First-principles data

compound	space group	functional	smallest vertical gap relative to the band gap Eg, both from DD-r2SCANH [eV]
KSiBO4	I-4, No. 82	DD-r2SCANH	0.00
MgZn2BeTe4	I-4	DD-r2SCANH with spin-orbit coupling	0.00
BeCO3	Ama2, No. 40	DD-r2SCANH	0.29
Mg5SeS4	R-3m	DD-r2SCANH with spin-orbit coupling	1.07
BeSiO3	Cc, No. 9	DD-r2SCANH	0.04
MgP2	P2_1/c, No. 14	DD-r2SCANH	0.15
Au2LiNaS4	C2/m, No. 12	DD-r2SCANH with spin-orbit coupling	0.85
half-Heusler ZnLiP	-	DD-r2SCANH with spin-orbit coupling	0.59
B4O5F2	Pnma, No. 62	DD-r2SCANH	0.23
orthorhombic ZnCu2GeS4	-	DD-r2SCANH with spin-orbit coupling	0.00
RbZnPO4	P21	DD-r2SCANH with spin-orbit coupling	0.00
CuBS2	C222, No. 21	DD-r2SCANH with spin-orbit coupling	0.17
PbNa2I4	C2/m, No. 12	DD-r2SCANH with spin-orbit coupling	0.13
alpha-quartz SiO2	-	DD-r2SCANH	0.32
scheelite-type ZnCaF4	-	DD-r2SCANH with spin-orbit coupling	0.00
InK3Br3Cl	Pm-3m, No. 221	DD-r2SCANH with spin-orbit coupling	0.00
Al2CaSe4	R-3m, No. 166	DD-r2SCANH with spin-orbit coupling	0.00
ilmenite BiNaO3	R-3, No. 148	DD-r2SCANH with spin-orbit coupling	0.07
CaGeF6	R-3, No. 148	DD-r2SCANH with spin-orbit coupling	0.03
HfRb2OF4	Pnma, No. 62	DD-r2SCANH with spin-orbit coupling	0.00
CaSrSi	Pnma, No. 62	DD-r2SCANH with spin-orbit coupling	0.02
Y2B4O12C2	P-1, No. 2	DD-r2SCANH with spin-orbit coupling	0.02
CuLuBaSe3	Cmcm, No. 63	DD-r2SCANH with spin-orbit coupling	0.29
NbYO4	P2/c, No. 13	DD-r2SCANH with spin-orbit coupling	0.35